Calculated properties

When orthorhombic CeCo₂Be₂B₄ in Immm is calculated with DFT-PBE, the V/N is 9.7 Å^3/atom.
When rhombohedral ZrNF in R3̄m is calculated with r2SCAN+rVV10, the V/N is 11.7 Å^3/atom.